C on Si's site near the interface of nitrided SiO2 on the polar faces of 4H-SiC (0.7 Å into the 4H-SiC from interface 1, the Si face, (0001), of 4H-SiC against nitrided SiO2, at a site bonded to 3 C + 1 N) was studied in DFT-HSE06 (remark: one site in one model; a metastable level; this method missed its lab check), where its fixed-geometry -2 → -1 level above the valence-band edge of 4H-SiC equals 2.25 eV, its relaxation energy after the vertical transition from charge -2 to -1 equals 0.86 eV and its ΔQ = (Σ mi ΔR_i²)^½ between charge states -1 and -2 equals 1.3 amu^½ Å.